Compound & Space group & Case & Functional & Remark & Result \\
\hline
single Pt atom adsorbed on Ag(100) & - & - & r2SCAN+rVV10 & - & distance to the nearest Ag atom (at its lowest site) 2.64 Å; height above the clean surface's outermost atom (at its lowest site) 1.56 Å; Bader charge (at its lowest site) -0.47 e; magnitude of its Hirshfeld spin moment (at its lowest site) 0.00 μB \\
isolated slab with 6 metal-atom layers built from bulk ferroelectric Pca21 Hf$_{0.5}$Zr$_{0.5}$O$_{2}$ in the (010) orientation & - & polar axis along c, alternating Hf/Zr layers, 2 extra O per 27 Å² on each face, bound as peroxide & r2SCAN+rVV10 & not checked against measurements & mean bond length of O bound to 4 cations (at the face with the higher vacuum level) 2.18 Å; mean Bader charge of O bound to 4 cations (at the face with the higher vacuum level) -1.34 e; mean bond length of peroxide O bound to 1 cation (at the face with the higher vacuum level) 1.97 Å; mean Bader charge of peroxide O bound to 1 cation (at the face with the higher vacuum level) -0.59 e; mean bond length of peroxide O bound to 2 cations (at the face with the higher vacuum level) 2.14 Å; mean Bader charge of peroxide O bound to 2 cations (at the face with the higher vacuum level) -0.65 e \\
aqueous oxidation of the Si-H bond of SiH2(CH3)-H (a cluster model of hydrogen-rich SiC or SiCO) by HO2⁻ & - & 3 additional explicit water molecules, 1 M etchant, stepwise oxidation & r2SCAN-D4/SMD//B3LYP-D4 & this method missed its lab check & Gibbs energy of the reactant complex relative to the separated reactants (25 °C) 20.0 kJ/mol; Gibbs energy of the first transition state relative to the separated reactants (Si-O forms, 25 °C) 38.2 kJ/mol; Gibbs energy of the intermediate relative to the separated reactants (adduct, 25 °C) 30.3 kJ/mol; Gibbs energy of the second transition state relative to the separated reactants (H-O forms, Si-H breaks, O-O breaks and H transfer, 25 °C) 44.5 kJ/mol; Gibbs energy of the product complex relative to the separated reactants (25 °C) -424.3 kJ/mol \\
OH-terminated α-Al$_{2}$O$_{3}$(0001) with 15.3 bridging OH nm⁻² & - & band of the antisymmetric Ru-C stretch of CH bonded to two C and Ru (2 modes per cell) at the reacting site after the step O-H* + RuCp2 → O-Ru(C5H5)* + CpH, cell area 1.4 nm² & r2SCAN+rVV10 & the product may have lower forms; less sure, as it couples to atoms that were held & share of the named motion in the band 57 % \\
amorphous oxide with a metal composition of In:Ga:Zn = 2:1:3 & - & O atom (bonded to 2 In and 1 Zn; 3.88 Å from the defect) at interstitial H (charge -1; as a hydroxyl; nearest metals Zn at 2.2 Å, In at 2.4 Å, In at 2.6 Å, Zn at 2.7 Å and Zn at 2.8 Å) & r²SCAN & not checked against measurements; a learned potential made the glass; it may ionize in a larger cell; metals trap two of the electrons, and in HSE06 such forms are almost never as stable as charge +1; without the cell's charged background, about 0.2 eV higher per unit of positive charge; with the core hole its sign may differ & initial-state O 1s binding-energy shift (relative to its element's mean in the defect-free film) -0.54 eV; initial-state O 1s binding-energy shift (relative to the same atom without the defect) -0.01 eV \\
Na on W's site in amorphous W64B20N16 & - & mean over sites & r²SCAN & not checked against measurements; a learned potential made the glass & substitution energy (against bulk Na and bulk W) 2.47 eV \\
Al(CH3)2 adsorbed on Al/Ni-terminated NiAl(110) precovered with 5.3 CH3 per nm² & - & 0.94 nm² cell & optB88-vdW//rev-vdW-DF2 & the same calculation in rev-vdW-DF2 missed its lab check on clean surfaces & formation energy (against Al(s), CH4(g) and H2(g)) -0.06 eV; change in adsorption energy from the clean surface (positive if weaker) -0.13 eV \\
monoclinic ZrO$_{2}$(001) hydroxylated to 7.5 bridged OH groups/nm² & - & Hf atom (in C7H11HfN; bonded to N and 5 C, and to 3 O of the surface) of the adsorbed product of the step O-H* + O-Hf(C5H5)(NMe2)2* → (O)2Hf(C5H5)(NMe2)* + HNMe2 (earlier: HfCp(NMe2)3 binds at O-H and loses NMe2 as HNMe2), θ = 0.93 nm⁻² & r2SCAN on r2SCAN+rVV10 geometries & the product may have lower forms & Bader charge of Hf (ground state) 2.44 e; Bader charge of Hf (with the core hole, counting its charge) 2.48 e; adsorbate's gain of Bader electrons with the core hole (which overstates the charge transfer) 0.47 \\
clean Si$_{0.5}$Ge$_{0.5}$(100)-p(2×2) with buckled dimers & - & N atom (bonded to 2 C and Hf, and to Si of the surface) of intact adsorbed HfCp(NMe2)3, θ = 0.82 nm⁻² & PBEsol ΔSCF on r2SCAN+rVV10 geometries & its lab check passed, but had no case like this; one random arrangement of the alloy; partly dissociated, with a bond stretched by over 18%; at best metastable, as a reacted form is lower & core-level N 1s binding energy (from the vacuum level of the adsorbate-free surface, calibrated to one measured line) 404.11 eV \\
bare Co(0001) & - & ordered monolayer of the carboxylic acid C13H23F3O2 (R-COOH → RCOO* + ½ H2, R = 12,12,12-trifluorododecyl) & BEEF-vdW on rev-vdW-DF2 geometries & this kind of calculation missed its lab check & packing density with the lowest energy per molecule (out of 3.17, 3.81 and 4.76) 3.81 molecules/nm² \\
AlN (aluminum nitride) & - & (Ga$_{\mathrm{Al}}$–O$_{\mathrm{N}}$) defect complex, charge 0, spin 1/2, about Cs symmetry, nucleus: O with 3 Al at 1.81 to 1.83 Å, part of the defect, 2.51 Å from the atom with the most spin & HSE06 & this charge is never the stable one & principal ¹⁷O hyperfine value (smallest in size) -179 MHz; principal ¹⁷O hyperfine value (middle in size) -179 MHz; principal ¹⁷O hyperfine value (largest in size) -235 MHz; core-polarization part of the isotropic ¹⁷O hyperfine coupling 12.0 MHz \\
ZnInGaO$_{4}$ (indium gallium zinc oxide) & R3m, #160 & point defect B$_{\mathrm{In}}$, ordered approximant, uncharged defect, boron relaxed out of the substitutional site, much like a close vacancy–interstitial pair & HSE06 (partly with r2SCAN force constants) + T-matrix & not checked against measurements; the real, disordered material conducts heat much less well & lowest resonant phonon-scattering frequency (sharp or broad, from the scattering phase shifts) 2.4 THz \\